DFT results

| Crystal | Symmetry | Case | Theory | Remark | CBM depth below vacuum [eV] |
|---|---|---|---|---|---|
| orthorhombic WMoSSe3 | Pmc21, orthorhombic | free-standing 2D crystal, 1 ML | DFT-r2SCAN | doubtful | 3.92 |
| (100)-oriented monoclinic ordered PbS0.25Se0.75 surface | P21/m, monoclinic | 8.6-Å-thick slab | TASK | - | 2.56 |
| SrPbSe2 | P4/mmm | (110) surface, 18.4 Å film | DFT-HSE06 | - | 2.84 |
| ScSb | P63/mmc | (11-20) surface, 8.2 Å film | DFT-r2SCAN | - | 4.36 |
| (110)-oriented cubic ThRhSb surface | F-43m, cubic | 9.4-Å-thick slab | DFT-PBEsol | - | 3.31 |
| HfSSe | C2/m | sheet, 5 layers | HISS | - | 5.02 |
| (100)-oriented orthorhombic Pb5S3SeTe surface | Imm2, orthorhombic | 8.5-Å-thick slab | DFT-r2SCAN | - | 3.47 |
| (100)-oriented tetragonal ordered Ga0.2Al0.8N surface | I-4, tetragonal | 3.5-Å-thick slab | DFT-HSE06 | - | 4.55 |